DFT results

## RhNi15Sr16O48 (Cm)
r2SCAN+U results
shear modulus: 48 GPa
Young's modulus: 124 GPa

## chromium(III) metaphosphate (P21/c)
r2SCAN+U results
shear modulus: 41 GPa
Young's modulus: 99 GPa